DFT results

When a FLuS(0001) slab (No. 166) is calculated with r2SCAN, the surface energy per unit area is 0.81 J m⁻².
We ran r²SCANh on InGa2AlO6 (C2/c) and found that its calculated minimum vertical gap between the valence and conduction bands is 3.75 eV, its calculated band gap including spin-orbit coupling is 3.71 eV, its D_calc is 5.74 g/cm^3 and its energy relative to competing phases is 40 meV per atom.
When the (110) surface of Mg2Ir5GeB2 (P4/mbm) is calculated with r2SCAN, the E_ads of CO (r2SCAN) is -1.763 eV.
When CuSe2 (Pnnm) (pH: 0) is calculated with RPBE, the potential for electrochemical adsorption of O from DFT-RPBE is 1.11 V, the oxygen electrosorption valency γ (DFT-RPBE) is -1.8, the RPBE electrosorption potential of OH is 1.34 V and the electrosorption valence for OH adsorption with the RPBE functional is -1.1.
We ran r²SCAN+rVV10 on a BiTi5(10-1) slab (No. 11) and found that its surface energy per unit area is 1.60 J m⁻².
We ran r2SCAN on a La5Si3(001) slab (No. 12) and found that its surface energy per unit area is 0.88 J m⁻².
When Sc2S3 (Fddd) is calculated with HSE06, the calculated minimum vertical gap between the valence and conduction bands is 2.02 eV. Experimentally, it has a band gap of 2.8 eV.
We ran r²SCAN+rVV10 on InMgPt (No. 216) and found that its magnetic moment per atom is 0.00 μB/atom.
When Bi2GeSe4 (R3m) is calculated with G0W0 from r²SCAN, before the exciton, the calculated fundamental gap from G0W0 without electron–hole interaction is 0.44 eV.
When MgIr6Si4 (P-6m2) is calculated with r2SCAN, the average surface energy γ_avg of the Wulff particle is 2.08 J m⁻², the area fraction of the dominant facet family in the Wulff shape is 51 %, the flatness of the equilibrium crystal habit is 1.136, the crystal elongation from the Wulff construction is 1, the sphericity of the Wulff shape is 0.96 and the nanoparticle formation energy (size 5 nm) is -0.453 eV per atom.
We ran r2SCAN on the (100) surface of ScAlN2 (Pmc21) and found that its surface energy per unit area is 1.84 J m⁻².
We ran r2SCAN on AgReO4 (I41/a) and found that its magnetic moment per atom is 0.00 μB/atom.
We ran r²SCAN+rVV10 on UTaC2 (I41/amd) and found that its bulk modulus is 270 GPa.
We ran r2SCAN on O13Sr5V3 (No. 176) and found that its D_calc is 4.07 g/cm^3, its energy relative to competing phases is 20 meV per atom and its atomization energy per atom is 5.89 eV per atom.
We ran DD-r²SCANH with spin-orbit coupling on SrSeO3 (Pnma) and found that its calculated E_gap is 6.78 eV.
When alpha-tetraphosphorus tetrasulfide is calculated with HSE06, the calculated minimum vertical gap between the valence and conduction bands is 2.94 eV.